Simulation summary

Compound & Symmetry & Functional & Remark & Energy of mixing from Pd2ZnSi2 and Ag2ZnSi2 in the C2/m structure [meV/atom] \\
\hline
AgPdSi2Zn & C2 & DFT (LDA) & doubtful: it includes the strain energy of another functional's geometry & -3.401 \\